DFT results

With PBEsol, we obtain for the band of the Si-O stretch of OH bonded to Si (mixed with the bend of OH bonded to Si; motion of the slab's own bonds; the highest in wavenumber of 3 such; one mode per cell) at the reacting site after the step O-SiHCl2* + H2O → O-SiHCl(OH)* + HCl (earlier: SiHCl3 binds at O-H and loses Cl as HCl) on amorphous SiO2 with 4.1 OH per nm² (1.5 nm² cell) (remark: such values missed their lab check in r2SCAN+rVV10; one small patch, and a learned potential made the glass; the product may have lower forms) a band position (harmonic approximation) of 1031 cm-1.
With r2SCAN+rVV10, we obtain for the band of the C-H stretch of CH2 bonded to C and N (the higher in wavenumber of 2 such; one mode per cell) at the reacting site after the step O-H* + Hf(NEtMe)4 → O-Hf(NEtMe)3* + HNEtMe on dimerized Si(100)-(2×1) slab with one Si–OH and one Si–H bond per dimer (all Si–OH on the same side of the row) (1.2 nm² cell) (remark: the product may have lower forms) a band position (harmonic approximation) of 3023 cm-1, a 0→1 transition wavenumber (Morse oscillator estimate) of 2885 cm-1 and a harmonic wavenumber after deuteration (H → D) of 2236 cm-1.